Calculated properties

Q: What does r2SCAN+rVV10 give for a surface Si atom (bonded to Si and Ti, and to 2 O of the adsorbate; 0.4 Å above the adsorbate-free surface's top heavy atom) beside reacted O2 (split into 2 × O (on Si and Ti)) on bare C54-TiSi2(001) (coverage 0.64 per nm²) (remark: the thin slab distorts; the surface is metastable, as it has a lower form; other products may be lower)?
A: The Si-Si bond distance is 2.59 angstrom, the length of the Si–Ti bond is 2.74 angstrom, the shortest Si(surface)–O(adsorbate) bond length is 1.67 angstrom and the longest Si–O bond length to the adsorbate is 1.77 angstrom.